Simulation summary

Q: What does r2SCAN give for SmCuSn intermetallic [No. 194]?
A: The density is 8.06 g/cm³, the energy above competing phases is 38 meV/atom and the states at Fermi level is 0.26 per eV per atom.

Q: What does r2SCAN give for KSrVO4 (potassium strontium vanadium oxide) [No. 62]?
A: The density is 3.72 g/cm³, the energy above competing phases is -41 meV/atom and the cohesive energy is 5.55 eV/atom.

Task: estimate the r2SCAN result for Y2PtSe (yttrium platinum selenide) [No. 63].
Answer: density 8.03 g/cm³, energy above competing phases 22 meV/atom, cohesive energy 5.80 eV/atom and states at Fermi level 0.64 per eV per atom

Task: estimate the r2SCAN+U result for NbV3O8 (niobium vanadium oxide) [No. 65].
Answer: density 4.96 g/cm³ and energy above competing phases 14 meV/atom

Q: What does r2SCAN+rVV10 give for Ho3GaS6 (holmium gallium sulfide) [No. 36]?
A: The density is 5.66 g/cm³ and the energy above competing phases is -8 meV/atom.

Q: What does r2SCAN give for DyCo3Si2 (dysprosium cobalt silicide) [No. 191]?
A: The density is 8.23 g/cm³, the energy above competing phases is 44 meV/atom and the states at Fermi level is 0.39 per eV per atom.

Task: estimate the r2SCAN result for RuIrO4 [Cmmm].
Answer: density 9.39 g/cm³, energy above competing phases -4 meV/atom, cohesive energy 5.21 eV/atom and states at Fermi level 0.35 per eV per atom

Q: What does r2SCAN+rVV10 give for half-Heusler ThPtSn?
A: The density is 11.68 g/cm³, the energy above competing phases is -90 meV/atom and the cohesive energy is 6.47 eV/atom.

Q: What does r2SCAN give for PtSO4 [No. 15]?
A: The density is 5.64 g/cm³, the energy above competing phases is 25 meV/atom and the cohesive energy is 4.29 eV/atom.

Q: What does r2SCAN+rVV10 give for AgSnSe2 (silver tin selenide) [No. 141]?
A: The density is 7.02 g/cm³, the energy above competing phases is 25 meV/atom, the cohesive energy is 3.34 eV/atom and the states at Fermi level is 0.36 per eV per atom.
Measurements on AgSnSe2 (cubic, Fm-3m) find a density of 6.97 g/cm³.

Task: estimate the r2SCAN result for RbInO (rubidium indium oxide) [No. 12].
Answer: density 4.74 g/cm³ and energy above competing phases 5 meV/atom

Q: What does r2SCAN+rVV10 give for PbSe2 [I4/mcm]?
A: The density is 7.56 g/cm³, the energy above competing phases is 30 meV/atom, the cohesive energy is 3.25 eV/atom and the states at Fermi level is 0.01 per eV per atom.

Task: estimate the r2SCAN result for In2GeTe [I-42d].
Answer: density 5.45 g/cm³, energy above competing phases -9 meV/atom and cohesive energy 2.99 eV/atom

Task: estimate the r2SCAN result for TiV3 [P4/nmm].
Answer: density 5.78 g/cm³, energy above competing phases 58 meV/atom and states at Fermi level 1.58 per eV per atom

Q: What does r2SCAN give for BaSn2O5 (barium tin oxide) [No. 55]?
A: The density is 6.31 g/cm³, the energy above competing phases is 58 meV/atom and the cohesive energy is 5.03 eV/atom.

Q: What does r2SCAN give for LiGdTe2 (lithium gadolinium telluride) [No. 156]?
A: The density is 5.39 g/cm³, the energy above competing phases is 15 meV/atom and the cohesive energy is 4.03 eV/atom.

Q: What does r2SCAN+rVV10 give for FeIn2S4 [P-3m1]?
A: The density is 4.28 g/cm³, the energy above competing phases is 67 meV/atom and the cohesive energy is 3.85 eV/atom.
In the lab, FeIn2S4 (spinel, Fd-3m) shows a density of 4.49 g/cm³ (298 K).

Task: estimate the rev-vdW-DF2 result for BaAgSeF [No. 129].
Answer: density 6.44 g/cm³ and energy above competing phases -52 meV/atom

Q: What does r2SCAN give for Sr2Ni [C2/m]?
A: The density is 3.44 g/cm³, the energy above competing phases is 26 meV/atom, the cohesive energy is 2.75 eV/atom and the states at Fermi level is 0.63 per eV per atom.

Task: estimate the r2SCAN result for Zn3CrN4 (zinc chromium nitride) [No. 31].
Answer: density 5.60 g/cm³, energy above competing phases -36 meV/atom and cohesive energy 3.65 eV/atom

Task: estimate the r2SCAN+rVV10 result for Ni4InSb (nickel indium antimonide) [No. 63].
Answer: density 9.41 g/cm³, energy above competing phases 21 meV/atom, cohesive energy 4.33 eV/atom and states at Fermi level 0.54 per eV per atom

Q: What does r2SCAN give for MgZn2Se3 [Cmc21]?
A: The density is 4.54 g/cm³, the energy above competing phases is 11 meV/atom and the cohesive energy is 3.09 eV/atom.

Task: estimate the r2SCAN result for CaPt3B (calcium platinum boride) [No. 99].
Answer: density 13.45 g/cm³, cohesive energy 5.84 eV/atom and states at Fermi level 0.31 per eV per atom

Q: What does r2SCAN give for Y3Au7Ga4 intermetallic [No. 12]?
A: The density is 11.76 g/cm³, the energy above competing phases is 14 meV/atom, the cohesive energy is 4.08 eV/atom and the states at Fermi level is 0.42 per eV per atom.